formula; symmetry; case; functional; remark; result
P on the Hf sublattice at the 180° domain boundary on (010) in polar orthorhombic Hf0.5Zr0.5O2 (Pca2_1, No. 29); -; Pbca-like wall with tetragonal mode reversed and polar layers in registry, layered cation order along c, q = +1, defect at (0, 0, 0) in the nonpolar parent cell, one defect per 53 Å² of wall, wall motion with O passing through the cation plane; PBEsol on r2SCAN+rVV10 geometries; not checked against measurements; barrier for the same area of wall without the defect 0.729 eV
monoclinic ZrO2; P21/c; N on O's site next to Nb on Zr's site, in its lowest form at each charge; DD-r2SCAN; not checked against measurements; "relaxation volume (charge -1, Fermi level at the valence band top) 1.7 Å³; relaxation volume (charge -1, Fermi level at the conduction band bottom) 1.4 Å³"